Computed values

| Crystal | Space group | Functional | Result |
|---|---|---|---|
| In₂MoO₁₀Te₂ | P2₁/c, no. 14 | r²SCAN+rVV10 | effective hole mass parallel to b 7.9 m_e; hole effective mass mh* at 15° from [001] 11 m_e; hole eff. mass (15° from bc-plane normal) 28 m_e |
| NaAlMo2O8 | P-3m1 | DFT (r2SCAN) | electron effective mass 4.20 m_e |
| TaNiIrZn | I-4m2 | DFT (r2SCAN) | Ta 5d orbital occupancy per atom 4.2; occupied Ta 5d band center relative to the Fermi level -3.55 eV; Ni 3d orbital occupancy per atom 8.8; occupied Ni 3d band center relative to the Fermi level -2.47 eV; Ir 5d orbital occupancy per atom 8.1; occupied Ir 5d band center relative to the Fermi level -3.77 eV |
| PuCaLiF₈ | C2, no. 5 | DFT (r2SCAN) | distance to the convex hull 48 meV atom⁻¹; cohesion energy 4.83 eV/atom; mass per unit volume 5.14 g/cm³; ΔHf (incl. SOC) -3.598 eV/atom |